Calculated properties

Within r2SCAN with semicore states, an O atom (bonded to 1 In, 1 Ga and 1 Zn at 1.82 to 2.07 Å) (the lower in coupling of 2 such) in low-density a-InGaZnO4 model with ρ = 4.75 g·cm⁻³ (defect-free, quenched sample 6) (remark: such values missed their lab check; a learned potential made the glass) is found to have a ¹⁷O quadrupole coupling constant (C_Q) of 4.62 MHz.

Within LAK on r2SCAN geometries, an O atom (bonded to 1 In and 2 Zn; 3.84 Å from the defect) at interstitial H (charge -1; as a hydroxyl; nearest metals Zn at 2.2 Å, In at 2.5 Å, In at 2.7 Å, Ga at 3.3 Å and Ga at 3.3 Å) in amorphous In-Ga-Zn oxide (In:Ga:Zn = 3:1:2) (remark: such values missed their lab check; a learned potential made the glass; the structure isn't a minimum in HSE06; it may ionize in a larger cell; metals trap two of the electrons, and in HSE06 such forms are almost never as stable as charge +1; includes a lasting rearrangement of the glass) is found to have a ¹⁷O quadrupole coupling constant (C_Q) of 2.23 MHz.

An O atom (bonded to 1 In, 1 Ga and 1 Zn; 3.76 Å from the defect) at an O vacancy holding two H (charge 0; as two H on metals; the missing O was bonded to 2 In and 2 Zn; nearest metals Zn at 2.1 Å, Zn at 2.2 Å, In at 2.2 Å, In at 2.5 Å and Zn at 3.5 Å) in amorphous In-Ga-Zn oxide (In:Ga:Zn = 1:1:2) was studied in LAK on r2SCAN geometries (remark: such values missed their lab check; a learned potential made the glass), where its ¹⁷O quadrupole coupling constant (C_Q) equals 5.35 MHz.

An O atom (bonded to 1 Ga and 3 Zn at 1.88 to 2.25 Å) in non-crystalline In–Ga–Zn oxide with [In]:[Ga]:[Zn] = 1:3:6 (defect-free, quenched sample 2) was studied in r2SCAN with semicore states (remark: such values missed their lab check; a learned potential made the glass; the sign means little, as η is near 1), where its ¹⁷O quadrupole coupling constant (C_Q) equals 2.90 MHz.

Within LAK on r2SCAN geometries, an O atom (bonded to 4 In; 2.79 Å from the defect) at interstitial H (charge -1; as H on metal; nearest metals In at 1.9 Å, In at 2.0 Å, In at 2.2 Å, In at 3.2 Å and Zn at 3.3 Å) in a-In-Zn-O (cation ratio In:Zn = 5:1) (remark: such values missed their lab check; a learned potential made the glass; usually not the lowest form at this charge) is found to have a ¹⁷O quadrupole coupling constant (C_Q) of 2.03 MHz.

Within LAK on r2SCAN geometries, an O atom (bonded to 4 Zn; 3.93 Å from the defect) at an O vacancy holding two H (charge +2; as one H on metal and a hydroxyl; the missing O was bonded to 2 Ga and 1 Zn; nearest metals Ga at 1.7 Å, Ga at 2.1 Å, Zn at 2.2 Å, Zn at 3.3 Å and Zn at 3.5 Å) in a-Ga-Zn-O (cation ratio Ga:Zn = 1:1) (remark: such values missed their lab check; a learned potential made the glass) is found to have a ¹⁷O quadrupole coupling constant (C_Q) of 1.63 MHz.

Within HSE06 on r2SCAN geometries, an O atom (bonded to 2 In, 1 Ga and 1 Zn; 3.24 Å from the defect) at an O vacancy (charge +2; the missing O was bonded to 2 In and 1 Ga; nearest metals In at 2.2 Å, Ga at 2.5 Å, Zn at 3.2 Å, Zn at 3.3 Å and In at 3.3 Å) in non-crystalline In–Ga–Zn oxide with [In]:[Ga]:[Zn] = 5:1:6 (remark: such values missed their lab check; a learned potential made the glass; includes a lasting rearrangement of the glass) is found to have a ¹⁷O quadrupole coupling constant (C_Q) of 4.12 MHz.

Within LAK on r2SCAN geometries, an O atom (bonded to 3 In at 2.02 to 2.26 Å) in non-crystalline In–Ga–Zn oxide with [In]:[Ga]:[Zn] = 3:2:1 (defect-free, quenched sample 2) (remark: such values missed their lab check; a learned potential made the glass) is found to have a ¹⁷O quadrupole coupling constant (C_Q) of 3.90 MHz.

An O atom (bonded to 1 In, 1 Ga and 1 Zn; 2.18 Å from the defect) at interstitial H (charge +1; as a hydroxyl; nearest metals Ga at 2.3 Å, Zn at 2.4 Å, Ga at 2.5 Å, Ga at 2.9 Å and In at 3.3 Å) in non-crystalline In–Ga–Zn oxide with [In]:[Ga]:[Zn] = 2:1:2 was studied in HSE06 on r2SCAN geometries (remark: such values missed their lab check; a learned potential made the glass; includes a lasting rearrangement of the glass), where its ¹⁷O quadrupole coupling constant (C_Q) equals 5.31 MHz.

An O atom (bonded to 2 Ga and 1 Zn at 1.83 to 2.02 Å) in a-Ga-Zn-O (cation ratio Ga:Zn = 2:1) (defect-free, quenched sample 1) was studied in r2SCAN with semicore states (remark: such values missed their lab check; a learned potential made the glass), where its ¹⁷O quadrupole coupling constant (C_Q) equals 6.17 MHz.

An O atom (bonded to 4 In; 2.87 Å from the defect) at an O vacancy (charge +2; the missing O was bonded to 2 In and 1 Ga; nearest metals Ga at 1.8 Å, In at 2.5 Å, In at 2.6 Å, In at 2.9 Å and In at 3.4 Å) in a-In-Ga-O (cation ratio In:Ga = 2:1) was studied in LAK on r2SCAN geometries (remark: such values missed their lab check; a learned potential made the glass; includes a lasting rearrangement of the glass), where its ¹⁷O quadrupole coupling constant (C_Q) equals 2.83 MHz.

Within HSE06 on r2SCAN geometries, an O atom (bonded to 2 Ga and 1 Zn; 3.16 Å from the defect) at interstitial H (charge -1; as H on metal; nearest metals Ga at 1.6 Å, Zn at 2.6 Å, Zn at 2.9 Å, Zn at 3.0 Å and Zn at 3.0 Å) in non-crystalline In–Ga–Zn oxide with [In]:[Ga]:[Zn] = 1:1:4 (remark: such values missed their lab check; a learned potential made the glass; usually not the lowest form at this charge) is found to have a ¹⁷O quadrupole coupling constant (C_Q) of 5.87 MHz.

Within HSE06 on r2SCAN geometries, an O atom (bonded to 2 In, 1 Ga and 1 Zn; 3.79 Å from the defect) at an O vacancy holding one H (charge +1; as H on metal; the missing O was bonded to 1 In, 1 Ga and 1 Zn; nearest metals Zn at 1.7 Å, Ga at 2.0 Å, In at 2.6 Å, Ga at 3.1 Å and Ga at 3.2 Å) in non-crystalline In–Ga–Zn oxide with [In]:[Ga]:[Zn] = 1:3:2 (remark: such values missed their lab check; a learned potential made the glass; the sign means little, as η is near 1) is found to have a ¹⁷O quadrupole coupling constant (C_Q) of 3.09 MHz.

An O atom (bonded to 2 In and 1 Zn; 3.41 Å from the defect) at interstitial H (charge -1; as a hydroxyl; nearest metals In at 2.7 Å, In at 2.7 Å, In at 2.9 Å, In at 3.0 Å and Ga at 3.0 Å) in amorphous In-Ga-Zn oxide (In:Ga:Zn = 3:1:1) was studied in r²SCAN (remark: such values missed their lab check; a learned potential made the glass; metals trap two of the electrons, and in HSE06 such forms are almost never as stable as charge +1), where its ¹⁷O quadrupole coupling constant (C_Q) equals 3.62 MHz and its quadrupolar asymmetry equals 0.78.

An O atom (bonded to 1 Ga and 2 Zn; 2.51 Å from the defect) at interstitial H (charge -1; as H on metal; nearest metals Zn at 1.6 Å, Zn at 1.8 Å, Zn at 2.6 Å, Ga at 2.9 Å and Zn at 3.2 Å) in a-Ga-Zn-O (cation ratio Ga:Zn = 1:5) was studied in r²SCAN (remark: such values missed their lab check; a learned potential made the glass; usually not the lowest form at this charge), where its ¹⁷O quadrupole coupling constant (C_Q) equals 4.54 MHz and its quadrupolar asymmetry equals 0.71.

Within r²SCAN, an O atom (bonded to 2 In and 1 Ga; 3.06 Å from the defect) at an O vacancy holding one H (charge -1; as H on metal; the missing O was bonded to 4 In; nearest metals Ga at 1.7 Å, In at 1.7 Å, In at 1.8 Å, In at 3.2 Å and Zn at 3.6 Å) in non-crystalline In–Ga–Zn oxide with [In]:[Ga]:[Zn] = 4:1:1 (remark: such values missed their lab check; a learned potential made the glass; it may ionize in a larger cell; metals trap two of the electrons, and in HSE06 such forms are almost never as stable as charge +1; the sign means little, as η is near 1) is found to have a ¹⁷O quadrupole coupling constant (C_Q) of -3.48 MHz and a quadrupolar asymmetry of 0.95.

An O atom (bonded to 1 In, 1 Ga and 1 Zn; 2.84 Å from the defect) at an O vacancy (charge 0; the missing O was bonded to 1 In, 1 Ga and 1 Zn; nearest metals Ga at 1.5 Å, In at 1.7 Å, Zn at 2.0 Å, Ga at 3.1 Å and Zn at 3.5 Å) in non-crystalline In–Ga–Zn oxide with [In]:[Ga]:[Zn] = 2:1:1 was studied in r²SCAN (remark: such values missed their lab check; a learned potential made the glass), where its ¹⁷O quadrupole coupling constant (C_Q) equals 6.30 MHz and its quadrupolar asymmetry equals 0.31.

Within HSE06 on r2SCAN geometries, an O atom (bonded to 2 In and 1 Zn; 2.93 Å from the defect) at an O vacancy holding one H (charge -1; as H on metal; the missing O was bonded to 1 In, 1 Ga and 2 Zn; nearest metals Ga at 1.7 Å, Zn at 2.1 Å, In at 2.5 Å, Zn at 2.9 Å and Zn at 3.5 Å) in non-crystalline In–Ga–Zn oxide with [In]:[Ga]:[Zn] = 4:2:3 (remark: such values missed their lab check; a learned potential made the glass; it may ionize in a larger cell; metals trap two of the electrons, and in HSE06 such forms are almost never as stable as charge +1) is found to have a ¹⁷O quadrupole coupling constant (C_Q) of 4.12 MHz.

Within HSE06 on r2SCAN geometries, an O atom (bonded to 3 In; 3.69 Å from the defect) at an O vacancy (charge 0; the missing O was bonded to 3 In; nearest metals In at 1.4 Å, In at 2.1 Å, In at 2.2 Å, In at 3.2 Å and In at 3.6 Å) in non-crystalline In–Ga–Zn oxide with [In]:[Ga]:[Zn] = 10:1:1 (remark: such values missed their lab check; a learned potential made the glass) is found to have a ¹⁷O quadrupole coupling constant (C_Q) of 4.56 MHz.

Within r²SCAN, an O atom (bonded to 3 In and 1 Zn; 3.86 Å from the defect) at interstitial H (charge +1; as a hydroxyl; nearest metals Zn at 2.5 Å, In at 2.6 Å, In at 2.6 Å, Zn at 2.6 Å and Zn at 2.9 Å) in a-In-Zn-O (cation ratio In:Zn = 1:1) (remark: such values missed their lab check; a learned potential made the glass; includes a lasting rearrangement of the glass) is found to have a ¹⁷O quadrupole coupling constant (C_Q) of 2.12 MHz and a quadrupolar asymmetry of 0.62.

An O atom (bonded to 3 In; to 4 In without the defect; 2.99 Å from the defect) at an O vacancy holding one H (charge +1; as H on metal; the missing O was bonded to 4 In; nearest metals In at 2.2 Å, In at 2.2 Å, In at 2.4 Å, In at 2.6 Å and In at 3.6 Å) in am-In2O3 was studied in HSE06 on r2SCAN geometries (remark: such values missed their lab check; a learned potential made the glass; includes a lasting rearrangement of the glass), where its ¹⁷O quadrupole coupling constant (C_Q) equals 5.79 MHz.

Within HSE06 on r2SCAN geometries, an O atom (bonded to 2 In, 1 Ga and 1 Zn; to 3 In and 1 Zn without the defect; 3.33 Å from the defect) at interstitial H (charge -1; as a hydroxyl; nearest metals Zn at 2.4 Å, Ga at 2.5 Å, In at 2.6 Å, In at 2.7 Å and In at 2.8 Å) in non-crystalline In–Ga–Zn oxide with [In]:[Ga]:[Zn] = 5:1:3 (remark: such values missed their lab check; a learned potential made the glass; metals trap two of the electrons, and in HSE06 such forms are almost never as stable as charge +1) is found to have a ¹⁷O quadrupole coupling constant (C_Q) of -2.50 MHz.

Within r²SCAN, an O atom (bonded to 3 In and 1 Ga; to 2 In and 1 Ga without the defect; 3.52 Å from the defect) at interstitial H (charge -1; as a hydroxyl; nearest metals In at 2.7 Å, In at 2.7 Å, In at 2.7 Å, Ga at 2.8 Å and In at 3.2 Å) in amorphous In-Ga oxide (In:Ga = 3:1) (remark: such values missed their lab check; a learned potential made the glass; metals trap two of the electrons, and in HSE06 such forms are almost never as stable as charge +1; includes a lasting rearrangement of the glass) is found to have a ¹⁷O quadrupole coupling constant (C_Q) of -4.09 MHz and a quadrupolar asymmetry of 0.33.